DFT (r2SCAN) run on TiSi2 (titanium silicide) (space group No. 63), vanadium on the titanium site finished: Bader charge of V = 0.92 e, magnetic moment of V = 0 μB, relaxation volume = -3.8 Å³, shortest V-Si distance = 2.56 Å
DFT (r2SCAN) run on V substituting for Ni in amorphous Ni50Zr50, mean over sites (remark: a learned potential made the glass) finished: Bader charge of V = -0.57 e, Bader volume of V = 18.2 Å³, magnetic moment of V = 1.70 μB, distance from V to its nearest atom = 2.45 Å